Computed values

monoclinic W2MoReS8 (Pm) by PET-OMat-S (machine-learned potential) (remark: doubtful: it includes the strain energy of another functional's geometry) -> formation enthalpy -0.6 eV/atom
monoclinic YSc2N3 (P2/m) by DFT (r2SCAN) -> formation enthalpy -2.1 eV/atom
HfTiTe6, two-dimensional structure by rSCAN (remark: doubtful: it includes the strain energy of another functional's geometry) -> formation enthalpy -0.6 eV/atom
cubic Nb6InSn (Pm-3) by revPBE (remark: doubtful: it includes the strain energy of another functional's geometry) -> formation enthalpy 0.0 eV/atom
SbAlNP (R3m) by PET-OMAD-S (machine-learned potential) -> formation enthalpy -0.2 eV/atom
tetragonal germania (I-4m2) by PBEsol+D3(BJ) -> formation enthalpy -1.7 eV/atom [measured: GeO2 (phase not stated): formation enthalpy -580 kJ/mol (298 K)]
tetragonal KCu4Se3 (P4/mmm) by DFT (r2SCAN) -> formation enthalpy -0.5 eV/atom
orthorhombic TiTaAl2 (Amm2) by SevenNet-l3i5 (machine-learned potential) -> formation enthalpy -0.3 eV/atom
monoclinic Sc3Y2AlN6 (Cm) by DFT (PBEsol) -> formation enthalpy -1.8 eV/atom
orthorhombic Na5LiS6 (Amm2) by DFT (r2SCAN) (remark: doubtful: it includes the strain energy of another functional's geometry) -> formation enthalpy -1.0 eV/atom
TiPt2Se4Te2 (C2/m) by PET-OMat-S (machine-learned potential) (remark: doubtful: it relaxed to a cell whose proportions differ from the given one's by over 8%) -> formation enthalpy -0.5 eV/atom
hexagonal Sr2Co5Cd5 (P-6m2) by SevenNet-l3i5 (machine-learned potential) -> formation enthalpy 0.1 eV/atom